| Formula | Symmetry | Functional | Resistivity times mean free path along worst axis [×10⁻¹⁶ Ω m²] |
|---|---|---|---|
| monoclinic BaRhSn | P2_1/c, No. 14 | r2SCAN | 61.2 |
| Pd8Au2Te | Immm | r2SCAN | 18.0 |
| Ba6P2Br3Cl | C2/m | r²SCAN+rVV10 | 36.5 |
| orthorhombic Ti6NbRu5 | Immm, No. 71 | r2SCAN | 13.1 |
| orthorhombic Sr2Ir5Ga4 | Fmmm, No. 69 | r2SCAN | 35.5 |
| monoclinic Zr3Co2Si7 | P2/m, No. 10 | r2SCAN | 43.0 |
| rhombohedral Y2AsSe | R-3m, No. 166 | r2SCAN | 19.0 |
| ZrRhSn | P-62m | r2SCAN | 235 |